First-principles data

WSn2 (P6222) by DFT-PBE (remark: doubtful: so small a gap may close between the k-points) → calculated band gap 0.03 eV